Crystal	Case	Theory	Remark	Result
pristine (110) surface of rutile TiO₂	ordered monolayer of the carboxylic acid C12H25NO2 (R-COOH → RCOO* + H*, R = 11-aminoundecyl, H* on a surface anion), 2.61 molecules per nm², 1 per cell	rev-vdW-DF2	not checked against measurements; sensitive to the slab's thickness	grafting energy per molecule from the vapour onto the ungrafted surface (favourable when negative) -2.59 eV; area-normalized reaction energy with respect to the uncoated substrate and the vapor (negative values favorable) -6.8 eV/nm²
bare Au(111) surface	ordered monolayer of the thiol C6H5F9S (R-SH → RS* + ½ H2, R = 1H,1H,2H,2H-perfluorohexyl), 2.75 molecules per nm², 1 per cell	rev-vdW-DF2	not checked against measurements; without the metal adatoms that real thiolates bind; without the herringbone reconstruction	grafting energy per molecule from the vapour onto the ungrafted surface (favourable when negative) -1.01 eV; area-normalized reaction energy with respect to the uncoated substrate and the vapor (negative values favorable) -2.8 eV/nm²
bare Ir(111) surface	ordered monolayer of the phosphonic acid C12H11O3P (R-PO(OH)2 → RPO3H* + ½ H2, R = biphenyl-4-yl), 5.24 molecules per nm², 2 per cell	optB88-vdW on rev-vdW-DF2 geometries	not checked against measurements; a thicker slab probably binds a little more strongly	grafting energy per molecule from the vapour onto the ungrafted surface (favourable when negative) -2.10 eV
uncoated wurtzite-phase ZnO (101̄0)	ordered monolayer of the phosphonic acid C12H11O3P (R-PO(OH)2 → RPO3H* + H*, R = biphenyl-4-yl, H* on a surface anion), 2.39 molecules per nm², 2 per cell	rev-vdW-DF2	not checked against measurements; protons moved, so the layer isn't quite the equation's product	grafting energy per molecule from the vapour onto the ungrafted surface (favourable when negative) -3.77 eV; area-normalized reaction energy with respect to the uncoated substrate and the vapor (negative values favorable) -9.0 eV/nm²